Simulation summary

amorphous Al2O3 on bixbyite In2O3(001), In atom (bonded to 5 O at 2.06 to 2.22 Å and 1 Cl at 2.45 Å; bonded to the added Cl; 4.0 Å into the bixbyite In2O3 from the interface) at an O vacancy with added Cl (charge +1; 2.5 Å into the bixbyite In2O3 from the interface) in a stack; r²SCAN ΔSCF on HSE06 geometries (remark: atoms' shifts narrowly missed their lab check; one small model of the interface; includes a wider rearrangement of the stack); defect-induced shift in the In 3d binding energy of the same atom: 0.50 eV
amorphous In-Ga-Zn oxide (In:Ga:Zn = 5:1:6), In atom (with a share of the trapped electrons; neighbours O at 2.20, 2.20, 2.21 and 2.60 Å; nearest metal In at 3.06 Å; 1.67 Å from the defect) at an O vacancy (charge 0; the missing O was bonded to 2 In and 2 Zn; nearest metals In at 1.7 Å, Zn at 1.7 Å, In at 2.4 Å, Zn at 2.7 Å and Zn at 3.1 Å); HSE06 ΔSCF on r²SCAN geometries (remark: not checked against measurements; a learned potential made the glass); indium 3d core-level binding energy minus its mean value in the film without defects: -0.44 eV
amorphous In-Ga-Zn-O (In:Ga:Zn = 4:1:1), nearest metal to an H on metal at an O vacancy holding two H (charge 0); HSE06 ΔSCF on r²SCAN geometries (remark: not checked against measurements; a learned potential made the glass; some sites include a lasting rearrangement of the glass); mean In 3d core-level binding-energy shift over 10 In sites (relative to the In mean in the defect-free film): 0.00 eV; lowest shift in In 3d core-electron binding energy (ΔCEBE) among 10 indium sites, measured from the indium mean in the defect-free film: -0.58 eV; highest In 3d core-level shift among 10 In sites, relative to the mean In 3d binding energy of the defect-free film: 0.34 eV; intersite spread in the chemical shift of the In 3d photoelectron binding energy (1σ, restricted to the 10 sites where that atom is In): 0.26 eV; ΔBE(In 3d) vs. the defect-free film's In mean, avg. of the 4 sites bonded to 4 O + 1 H: 0.13 eV; ΔBE(In 3d) vs. the defect-free film's In mean, avg. of the 5 sites bonded to 5 O + 1 H: -0.09 eV
a-In-Zn-O (cation ratio In:Zn = 2:1), In atom (neighbours O at 2.07, 2.16, 2.18, 2.20, 2.27 and 2.45 Å; nearest metal In at 3.12 Å), defect-free, quenched sample 3; r²SCAN ΔSCF (remark: not checked against measurements; a learned potential made the glass); indium 3d core-level binding energy minus its mean value in the film without defects: -0.34 eV
zinc blende CdTe (F-43m), substitutional sodium impurity at the cadmium site next to a substitutional indium impurity at the cadmium site (Na_Cd–In_Cd), charge 0, atom: In with 4 Te at 2.78 to 2.84 Å, part of the defect; r²SCAN ΔSCF (remark: such values missed their lab check, which had only other elements); ΔEB(In 3d) relative to In_Cd (q = +1): -0.28 eV; initial-state contribution to the In 3d core-level shift relative to substitutional In on the Cd site in charge state +1: -0.30 eV; final-state relaxation contribution to the In 3d BE shift (reference: In on the Cd sublattice at charge +1): 0.02 eV
amorphous In-Ga oxide (In:Ga = 3:1), In atom (neighbours O at 2.07, 2.11, 2.22 and 2.32 Å; H at 1.97 Å; nearest metal In at 3.33 Å; 1.97 Å from the defect) at an O vacancy holding one H (charge -1; as H on metal; the missing O was bonded to 4 In; nearest metals In at 2.0 Å, In at 2.3 Å, In at 2.3 Å, In at 2.3 Å and In at 3.6 Å); LAK ΔSCF on r²SCAN geometries (remark: not checked against measurements; a learned potential made the glass; it may ionize in a larger cell; metals trap two of the electrons, and in HSE06 such forms are almost never as stable as charge +1; without the cell's charged background, about 0.2 eV higher per unit of positive charge); indium 3d core-level binding energy minus its mean value in the film without defects: 0.53 eV
a-In-Ga-O (cation ratio In:Ga = 1:2), In atom (with a share of the trapped electrons; neighbours O at 2.11, 2.32, 2.35, 2.39 and 2.44 Å; nearest metal In at 2.86 Å; 2.84 Å from the defect) at interstitial H (charge -1; as a hydroxyl; nearest metals Ga at 2.5 Å, Ga at 2.5 Å, Ga at 2.5 Å, Ga at 2.6 Å and In at 2.8 Å); HSE06 ΔSCF on r²SCAN geometries (remark: not checked against measurements; a learned potential made the glass; metals trap two of the electrons, and in HSE06 such forms are almost never as stable as charge +1; includes a lasting rearrangement of the glass; without the cell's charged background, about 0.2 eV higher per unit of positive charge); indium 3d core-level binding energy minus its mean value in the film without defects: -0.26 eV
amorphous In-Ga-Zn oxide (In:Ga:Zn = 1:3:6), In atom (neighbours O at 2.10, 2.11, 2.15 and 2.19 Å; H at 1.90 Å; nearest metal Zn at 3.22 Å; 1.9 Å from the defect) at an O vacancy holding two H (charge +2; as one H on metal and a hydroxyl; the missing O was bonded to 3 In and 1 Zn; nearest metals In at 2.2 Å, In at 2.4 Å, Zn at 2.5 Å, In at 3.1 Å and In at 3.2 Å); r²SCAN ΔSCF (remark: not checked against measurements; a learned potential made the glass; without the cell's charged background, about 0.2 eV higher per unit of positive charge); indium 3d core-level binding energy minus its mean value in the film without defects: 0.37 eV
amorphous In-Ga-Zn-O (In:Ga:Zn = 1:4:1), In atom (with a share of the trapped electrons; neighbours O at 2.13, 2.19 and 2.21 Å; nearest metal Ga at 2.80 Å; 4.32 Å from the defect) at interstitial H (charge -1; as a hydroxyl; nearest metals Ga at 2.3 Å, Zn at 2.6 Å, Ga at 2.6 Å, In at 2.8 Å and Zn at 2.9 Å); HSE06 ΔSCF on r²SCAN geometries (remark: not checked against measurements; a learned potential made the glass; metals trap two of the electrons, and in HSE06 such forms are almost never as stable as charge +1; includes a lasting rearrangement of the glass; without the cell's charged background, about 0.2 eV higher per unit of positive charge); indium 3d core-level binding energy minus its mean value in the film without defects: -0.65 eV
am-InGaZnO4, In atom (with a share of the trapped electrons; neighbours O at 2.16, 2.24, 2.25 and 2.54 Å; nearest metal In at 2.90 Å; 1.76 Å from the defect) at an O vacancy holding one H (charge -1; as H on metal; the missing O was bonded to 2 In and 1 Zn; nearest metals In at 1.8 Å, In at 1.9 Å, Zn at 2.2 Å, Ga at 2.8 Å and Ga at 3.0 Å); LAK ΔSCF on r²SCAN geometries (remark: not checked against measurements; a learned potential made the glass; the structure isn't a minimum in HSE06; it may ionize in a larger cell; metals trap two of the electrons, and in HSE06 such forms are almost never as stable as charge +1; without the cell's charged background, about 0.2 eV higher per unit of positive charge); indium 3d core-level binding energy minus its mean value in the film without defects: -0.30 eV
amorphous In-Ga-Zn-O (In:Ga:Zn = 3:1:1), In atom (neighbours O at 2.10, 2.14, 2.17, 2.19, 2.35 and 2.43 Å; nearest metal Ga at 2.87 Å; 2.62 Å from the defect) at interstitial H (charge +1; as a hydroxyl; nearest metals Zn at 2.3 Å, In at 2.6 Å, In at 2.6 Å, In at 2.6 Å and In at 3.0 Å); r²SCAN ΔSCF (remark: not checked against measurements; a learned potential made the glass; the structure isn't a minimum in HSE06; includes a lasting rearrangement of the glass; without the cell's charged background, about 0.2 eV higher per unit of positive charge); indium 3d core-level binding energy minus its mean value in the film without defects: 0.68 eV
amorphous In-Ga-Zn oxide (In:Ga:Zn = 3:2:1), In atom (neighbours O at 2.08, 2.14, 2.22 and 2.33 Å; H at 1.76 Å; nearest metal Ga at 2.88 Å; 1.76 Å from the defect) at interstitial H (charge -1; as H on metal; nearest metals In at 1.8 Å, In at 2.2 Å, Ga at 3.0 Å, Zn at 3.6 Å and In at 3.7 Å); LAK ΔSCF on r²SCAN geometries (remark: not checked against measurements; a learned potential made the glass; usually not the lowest form at this charge; includes a lasting rearrangement of the glass; without the cell's charged background, about 0.2 eV higher per unit of positive charge); indium 3d core-level binding energy minus its mean value in the film without defects: 0.35 eV